Crystal  Case  Theory  Remark  Most stable defect charge state with the Fermi energy at the amorphous InGa3Zn2O8 valence-band edge [e]  Stable charge state with the Fermi level at the conduction band minimum of a-InGa3Zn2O8 [e]
an O vacancy with added N near the interface of amorphous HfO2 on amorphous InGa3Zn2O8  5.8 Å into the amorphous HfO2 from interface 1  HSE06  one site in one model; shallow levels aren't counted; includes a wider rearrangement of the stack  4  -1
near-interfacial V_O in an amorphous Al2O3/InGa3Zn2O8 bilayer, both layers amorphous  at a depth of 1.6 Å in amorphous InGa3Zn2O8 from interface 2, with 1 Ga and 2 Zn nearest neighbors  TASK  one site in one model; shallow levels aren't counted; includes a wider rearrangement of the stack; a lower structure may be missing  2  0.00